{"formula": "tetragonal germania", "case": "Cr-on-Ge substitution, charge -1, spin 3/2, about D2h symmetry, nucleus: Ge with 6 O at 1.84 to 1.92 Å, 3.43 Å from the atom with the most spin, mean of 4 alike", "xc": "PBEsol on HSE06 geometries", "⁷³Ge NQCC (eQV_zz/h) [MHz]": 22.5, "∫(ρ↑ − ρ↓) dV over the atom's Voronoi cell [electrons]": 0.003}